DFT results

Q: What does DFT (r2SCAN) give for an O atom (bonded to 1 In and 2 Ga; 2.76 Å from the defect) at an O vacancy (charge 0; the missing O was bonded to 1 Ga and 2 Zn; nearest metals Zn at 1.4 Å, Zn at 1.6 Å, Ga at 1.6 Å, Zn at 3.5 Å and Ga at 3.6 Å) in InGaZnO4 in a low-density amorphous state at 5.24 g/cm³ (remark: such values missed their lab check; a learned potential made the glass)?
A: The nuclear quadrupole coupling constant C_Q of ¹⁷O is 5.32 MHz and the asymmetry ηQ of the quadrupole coupling tensor is 0.68.

Task: estimate the DFT (r2SCAN) result for an O atom (bonded to 3 Ga; 3.02 Å from the defect) at interstitial H (charge -1; as H on metal; nearest metals Ga at 1.7 Å, In at 2.0 Å, Ga at 3.1 Å, Ga at 3.2 Å and Ga at 3.2 Å) in amorphous In-Ga oxide (In:Ga = 1:5) (remark: such values missed their lab check; a learned potential made the glass; usually not the lowest form at this charge; includes a lasting rearrangement of the glass).
Answer: nuclear quadrupole coupling constant C_Q of ¹⁷O 5.14 MHz and asymmetry ηQ of the quadrupole coupling tensor 0.64

Q: What does HSE06 on r2SCAN geometries give for an O atom (bonded to 4 In; 3.10 Å from the defect) at interstitial H (charge -1; as a hydroxyl; nearest metals In at 2.5 Å, In at 2.6 Å, In at 2.6 Å, In at 2.7 Å and In at 3.0 Å) in amorphous In-Zn mixed oxide with a molar In-to-Zn ratio of 5:1 (remark: such values missed their lab check; a learned potential made the glass; it may ionize in a larger cell; metals trap two of the electrons, and in HSE06 such forms are almost never as stable as charge +1; includes a lasting rearrangement of the glass)?
A: The nuclear quadrupole coupling constant C_Q of ¹⁷O is -3.70 MHz.

Q: What does LAK on r2SCAN geometries give for an O atom (bonded to 2 In and 1 Zn; 3.06 Å from the defect) at interstitial H (charge -1; as H on metal; nearest metals Zn at 1.6 Å, In at 2.3 Å, In at 2.6 Å, Ga at 3.4 Å and In at 3.6 Å) in amorphous In-Ga-Zn oxide (In:Ga:Zn = 2:2:1) (remark: such values missed their lab check; a learned potential made the glass; usually not the lowest form at this charge)?
A: The nuclear quadrupole coupling constant C_Q of ¹⁷O is 3.46 MHz.